{"formula": "As1 Te1 Y1", "sg": "P4/nmm, No. 129", "case": "neutral As-on-Te antisite (As_Te), 48-atom simulation cell, with respect to the elemental phases", "xc": "DFT (PBEsol)", "remark": "doubtful: the cells may differ in a second way, such as a distortion that only some of them made, so their differences needn't come from the stated change", "E_f [eV]": 1.02}
{"formula": "C1 Ge1 V2", "sg": "P6_3/mmc, No. 194", "case": "(11-20) surface, film thickness 7.4 Å", "xc": "GAM", "remark": "doubtful: it includes the strain energy of another functional's geometry", "surface energy σ [J m-2]": 2.56}